Calculated properties

With r2SCAN, we obtain for Li2PuAsN (No. 140) an energy separation to the next valence band of the same spin of 0.03 eV.

Calculations on Li3Ni2CoO6 (No. 12) with r²SCAN+U yield an energy separation to the next valence band of the same spin of 0.27 eV.

With r2SCAN, we obtain for Gd2UO6 (No. 71) an energy separation to the next valence band of the same spin of 0.50 eV.

Calculations on Li2PaRuO6 (No. 148) with r2SCAN yield an energy separation to the next valence band of the same spin of 0.24 eV.

Calculations on orthorhombic RhF6 with r²SCAN+rVV10 yield an energy separation to the next valence band of the same spin of 0.00 eV.

With r²SCAN+U+rVV10, we obtain for CsKCo2Cl8 (No. 2) an energy separation to the next valence band of the same spin of 0.01 eV.

With r²SCAN+rVV10, we obtain for Ca2MnSe3 (Cmcm) an energy separation to the next valence band of the same spin of 0.00 eV.

Calculations on SrCo6O11 (P63/mmc) with r²SCAN+U yield an energy separation to the next valence band of the same spin of 0.00 eV.

With r2SCAN, we obtain for Fr3TeF8 (No. 121) an energy separation to the next valence band of the same spin of 2.09 eV.

Calculations on Na2NiVF7 (No. 74) with r²SCAN+U yield an energy separation to the next valence band of the same spin of 0.00 eV and a magnitude of the VBM offset between spin channels of 1.23 eV.

With r²SCAN+U, we obtain for V2OF4 (No. 15) an energy separation to the next valence band of the same spin of 0.00 eV.

With r²SCAN+rVV10, we obtain for Cs2SbCl4F2 (P-1) an energy separation to the next valence band of the same spin of 1.97 eV.